Calculated properties

## K$_2$NiGe$_2$O$_6$ (space group C222$_1$)
r²SCAN results
maximum local spin moment: 1.650 μB

## Cs3Mn2O2F7 (space group C2/c)
r²SCAN results
maximum local spin moment: 2.580 μB

## MnSeO3F (space group P21/c)
PBE+U results
maximum local spin moment: 3.900 μB

## InCrBr3 (space group P21/c), -1% biaxial strain in the (001) plane
LDA results
maximum local spin moment: 4.056 μB

## Cr2SnO5 (space group Cmc21)
PBE+U results
maximum local spin moment: 2.970 μB

## CdMnCl$_4$, two-dimensional structure, in-plane uniaxial ε = +1%, ⊥ shortest lattice translation
GGA-PBEsol results
maximum local spin moment: 4.326 μB
strain-induced change in total energy: 0.185 meV atom⁻¹
uniaxial stress as force per unit width (positive for tension): 0.292 N/m

## CrN (space group I4/mmm), biaxially strained by -0.5% in the (001) plane
GGA-PBEsol results
maximum local spin moment: 2.105 μB
strain-induced change in total energy: 1.046 meV atom⁻¹
half-trace of the in-plane stress tensor (compression negative): -3.514 GPa
expt.: unstrained CrN (phase not stated): ordered moment = 2.4 μB (for Cr, 77 K)

## VCo$_4$Ni$_3$Al$_{18}$ (space group Cm)
GGA-PBE results
maximum local spin moment: 0.000 μB

## Na$_2$Cu$_2$TeO$_6$ (space group C2/m)
revPBE+D3(BJ) results
maximum local spin moment: 0.696 μB

## ZnMnNiO$_4$ (space group Imma)
GGA-PBEsol results
maximum local spin moment: 2.683 μB

## Bi$_2$FeAlO$_6$ (space group R3), biaxially strained by +1% in the (0001) plane
vdW-DF-cx results
remark: not the ground state
maximum local spin moment: 3.942 μB

## TiBiAl2O6 (space group R3, no. 146), in the TiBiFe2O6 lattice
GGA-PBE results
maximum local spin moment: 0.669 μB

## HfNbTi2O8 (space group Cmm2), at 10 GPa
LDA results
maximum local spin moment: 0.000 μB

## FeNiO$_2$ (space group C2/m), biaxially strained by -1% in the (100) plane
GGA-PBE results
maximum local spin moment: 3.340 μB
strain-induced change in total energy: 1.156 meV atom⁻¹
half-trace of the in-plane stress tensor (compression negative): -1.637 GPa

## Bi2FeScO6 (space group R3), on the lattice of Bi2FeAlO6
GGA-PBE results
remark: doubtful
maximum local spin moment: 2.377 μB

## AgMnF5 (space group Immm, no. 71)
r²SCAN results
maximum local spin moment: 3.330 μB